LaPbSbO₆ (112̄0) in P312, no. 149 (t_film = 5.5 Å) was studied in HSE06 hybrid DFT, where its electron affinity equals 4.65 eV.
The (001) surface of Ir2NiO6 in P42/mnm (4.6 Å film) was studied in HSE12s (remark: doubtful), where its electron affinity equals 4.54 eV.